Rb2MoO2S2 [C2/c], (001)-oriented surface, 4.2-Å-thick slab | HSE | ionization energy: 6.08 eV
CuGeO3 [P2_1/c], (010)-oriented surface, 13.5-Å-thick slab | HISS | ionization energy: 8.77 eV
Cd3S2Te [P6_3mc], (10-10)-oriented surface, 3.7-Å-thick slab | GGA-PBEsol | ionization energy: 5.14 eV
Al2Se3 [Imm2], (110) surface, 18.1 Å film | HSE03 | ionization energy: 6.67 eV
perovskite InCrO3, (100)-oriented surface, 8.0-Å-thick slab | r²SCAN+rVV10 (remark: not the ground state) | ionization energy: 5.26 eV
MgPb3S4 [R-3m], (11-20)-oriented surface, 8.1-Å-thick slab | GGA-PBEsol | ionization energy: 4.85 eV
Cd4ZnSe5 [R3m], (11-20)-oriented surface, 8.5-Å-thick slab | r²SCAN+D3(BJ) | ionization energy: 5.99 eV
high-pressure UO3, (100)-oriented surface, 13.0-Å-thick slab | r²SCAN | ionization energy: 7.18 eV
CsBr3 [R-3m], (11-20) surface, 12.8 Å film | GGA-PBEsol | ionization energy: 6.21 eV
HgGaTeI [P3m1], free-standing 2D crystal, 1L | HSE06+D3 (remark: doubtful) | ionization energy: 6.00 eV
PbO2 [C2/m], (100)-oriented surface, 7.8-Å-thick slab | r²SCAN+rVV10 | ionization energy: 7.82 eV
H2HgNCl [Pmma], free-standing 2D crystal, 2-layer slab | LDA | ionization energy: 7.88 eV
LaSeO3F [P21/m], (001) surface, 6.7 Å film | TASK | ionization energy: 5.92 eV
RbNaCdO2, (001) film, about 7 Å thick (on the ordered crystal's own axes), with Tl for the outermost Rb | LDA | ionization energy: 4.73 eV
MgCdHgS3, (010) surface slab, film thickness ca. 8 Å, Miller indices {100} in the underlying tetragonal lattice, Te substitution at the outermost S positions | HISS | ionization energy: 5.48 eV
Li2CaAg2P2 [R-3m], (10-11) surface, 7.3 Å film | r²SCAN+D4+SOC | ionization energy: 3.42 eV